DFT results

Crystal; Symmetry; System; Theory; Remark; Result; measured
rhombohedral In2S3; R-3c; Sn_In defect; r²SCAN with HSE06 band edges; -; "transition level above valence band (+1/0) 1.39 eV; transition level below conduction band (+1/0) 0.00 eV"; -
rhombohedral F6LiSb; R-3; O_F defect; r²SCAN with HSE06 band edges; -; "transition level above valence band (+1/0) 1.99 eV; transition level below conduction band (+1/0) 5.78 eV; transition level above valence band (0/-1) 5.09 eV; transition level below conduction band (0/-1) 2.67 eV"; -
tetragonal Al2SiTe; I-42d; H_i defect; DFT-HSE06; -; "transition level above valence band (+1/-1) 0.82 eV; transition level below conduction band (+1/-1) 0.76 eV"; -
monoclinic AgInO8W2; P2/c; Ag_In defect; r²SCAN with HSE06 band edges; further charges may be stable; "transition level above valence band (-1/-2) 1.25 eV; transition level below conduction band (-1/-2) 2.27 eV"; -
2H-Se2W; -; Cl_Se–V_W pair; DFT-r2SCAN; at or just beyond a band edge in HSE06; transition level above valence band (+1/0) -0.12 eV; -
B2AsP; P-4m2; P vacancy; DD-RSH-CAM; -; "transition level above valence band (0/-1) 0.67 eV; transition level below conduction band (0/-1) 1.12 eV; transition level above valence band (-1/-2) 1.20 eV; transition level below conduction band (-1/-2) 0.59 eV"; -
tetragonal ordered ZnSn0.5Si0.5P2; I-4; V_P defect; DFT-HSE06; -; "transition level above valence band (+1/0) 0.85 eV; transition level below conduction band (+1/0) 1.10 eV; transition level above valence band (0/-1) 1.32 eV; transition level below conduction band (0/-1) 0.63 eV"; -
monoclinic N3WY; P21/m; Mn_W defect; DFT-HSE06; -; "transition level above valence band (-2/-3) 2.16 eV; transition level below conduction band (-2/-3) 0.23 eV"; -
Ge; -; Be_Ge defect; DFT-HSE06; further charges may be stable; "transition level above valence band (0/-1) 0.01 eV; transition level below conduction band (0/-1) 0.75 eV; transition level above valence band (-1/-2) 0.05 eV; transition level below conduction band (-1/-2) 0.72 eV"; Ge (Fd-3m): defect level above the valence band = 24 meV (for Be, acceptor, photoionisation energy), defect level above the valence band = 24.81 meV (for Be, acceptor), defect level above the valence band = 24.8 meV (for Be, neutral double acceptor, optical absorption and/or photoconductivity), defect level above the valence band = 24.81 meV (for Be, double acceptor, first level, optical ionisation)
tetragonal AlCl4Cu; P-42c; Mg_Al defect; DD-RSH-CAM; further charges may be stable; "transition level above valence band (+1/0) 2.65 eV; transition level below conduction band (+1/0) 4.72 eV; transition level above valence band (0/-1) 3.67 eV; transition level below conduction band (0/-1) 3.71 eV"; -
monoclinic Na4O8Pt3Ti; C2/m; F_O defect, 8j site at (0.04, 0.26, 0.32); r²SCAN with HSE06 band edges; -; "transition level above valence band (+1/0) 1.17 eV; transition level below conduction band (+1/0) 1.00 eV; transition level above valence band (0/-1) 1.25 eV; transition level below conduction band (0/-1) 0.91 eV"; -
Mg6SeS5; C2/m; Al on Mg's site, site 8j at 0.24 0.33 0.75; DFT-HSE06; -; "transition level above valence band (+1/0) 3.14 eV; transition level below conduction band (+1/0) 0.40 eV; transition level above valence band (0/-1) 3.16 eV; transition level below conduction band (0/-1) 0.38 eV"; -
orthorhombic ordered Cd0.2Zn0.8Se0.8S0.2; Imm2; F_S defect; r²SCAN with HSE06 band edges; -; "transition level above valence band (+1/-1) 1.75 eV; transition level below conduction band (+1/-1) 0.55 eV"; -
monoclinic Cu2GeHgSe2Te2; C2; V_Cu defect; DFT-HSE06; -; "transition level above valence band (0/-1) 0.06 eV; transition level below conduction band (0/-1) 0.36 eV"; -
orthorhombic ordered Mg0.75Hg0.25Se; Pmn21; Hg_Mg defect, Wyck. 2a, frac. coords. 0 0.17 0; r²SCAN+rVV10 with HSE06 band edges; -; "transition level above valence band (+1/0) 0.15 eV; transition level below conduction band (+1/0) 2.42 eV"; -
triclinic Bi2O21S6; P-1; Sn_Bi defect, crystallographic site 2i, (x, y, z) = (0.33, 0.41, 0.72); r²SCAN with HSE06 band edges; -; "transition level above valence band (+1/-1) 2.53 eV; transition level below conduction band (+1/-1) 3.42 eV"; -